Simulation summary

A neutral germanium vacancy (next to 3 Hf and 6 Rh) in HfRhGe (P31m, trigonal) (27-atom supercell, referenced to the pure elements) was studied in HSE06 (remark: doubtful: it includes the strain energy of another functional's geometry), where its energy of formation equals 1.9 eV.
A neutral C vacancy in Ti3Cr2C2N3 (R-3m) (40-atom cell, from the pure elements) was studied in r2SCAN+rVV10 (remark: doubtful: it includes the strain energy of another functional's geometry), where its energy of formation equals 1.3 eV.